Calculated properties

Calculations on the reaction O-H* + SiH3Me → O-SiH2Me* + H2 (SiH3Me = methylsilane) on methylated amorphous SiO2 (a model of SiOCH), with 2.8 Si-CH3 and 1.4 OH per nm² (1.45 nm² cell, gas at 10 Pa) with transition-state theory on ωB97M-V//r2SCAN+rVV10 (remark: r2SCAN+rVV10 missed its lab check on sticking probabilities; one patch of a glass that a learned potential made; the slab may have a lower form) yield an Arrhenius activation energy referenced to the adsorbed state at 250 °C of 1.63 eV, a log10 of the rate constant from the adsorbed state in s⁻¹ at 250 °C of -4.4, a log kb (base 10, backward reaction, s⁻¹) at 250 °C of -14.2 and a lg of the reactive collision probability at the surface at 250 °C of -16.2.

With transition-state theory on HSE06-D3(BJ)//r2SCAN+rVV10, we obtain for the reaction Si-H* + aniline → Si-NHPh* + H2 on β-Si3N4(0001) (surface groups per nm²: 6.0 Si-H, 6.0 NH) (1.50 nm² surface unit cell, gas-phase pressure of 10 Pa) (remark: r2SCAN+rVV10 missed its lab check on sticking probabilities) an Arrhenius activation energy referenced to the adsorbed state at 250 °C of 2.25 eV, a log10 of the rate constant from the adsorbed state in s⁻¹ at 250 °C of -9.5, a log kb (base 10, backward reaction, s⁻¹) at 250 °C of -12.4 and a lg of the reactive collision probability at the surface at 250 °C of -20.2.